Computed values

With DFT-LDA, we obtain for a superlattice of alternating rutile TiO$_2$ and SiO$_2$ layers in the (001) orientation (2 cation layers alternating with 2, unstressed P-421m phase, parent rutile axes with a ≤ b, single-domain state at 0 K, strain held fixed) (remark: the same calculation in r2SCAN+rVV10 missed its lab check; functionals disagree on whether it's polar; undoped rutile TiO2 comes out much too soft) a mean static permittivity of 680, a static permittivity normal to the layers of 26.2, a static permittivity along a of 1000, a static permittivity along b of 1000 and a static permittivity along c of 26.2.
Calculations on Pca2₁ Hf$_{0.5}$Zr$_{0.5}$O$_2$ with 9.38% Sr on cation sites, compensated by vacancies on 4.69% of O sites (unstressed, disorder represented by a single Zr$_{15}$Hf$_{14}$Sr$_3$O$_{61}$ quasirandom cell) with DFT (PBEsol) yield a mean static permittivity (at fixed strain) of 25.5, a static permittivity along the long axis a (at fixed strain) of 22.4, a static permittivity along b (at fixed strain) of 26.0 and a static permittivity along the polar axis c (at fixed strain) of 28.1.
With r2SCAN meta-GGA, we obtain for ZrO$_2$ with the monoclinic P21/c structure and dual cation substitution by Al (6.25%) and Ta (6.25%) (unstressed, disorder represented by a single Zr$_{28}$Al$_2$Ta$_2$O$_{64}$ quasirandom cell) a mean static permittivity (at fixed strain) of 20.3, a lowest principal static permittivity (at fixed strain) of 16.8, a middle principal static permittivity (at fixed strain) of 21.1 and a highest principal static permittivity (at fixed strain) of 22.9.
Calculations on polar orthorhombic (Pca21) ZrO2 with Ce on 6.25% of the cation sites ((111) film at +2% biaxial strain, one quasi-random Zr30Ce2O64 cell) with DFT-LDA (remark: not checked against measurements) yield a mean static permittivity (at fixed strain) of 28.6, a static permittivity normal to the film (at fixed strain) of 27.7, a mean optical permittivity of 5.65, a static permittivity along the long axis a (at fixed strain) of 23.6, a static permittivity along b (at fixed strain) of 30.7 and a static permittivity along the polar axis c (at fixed strain) of 31.6.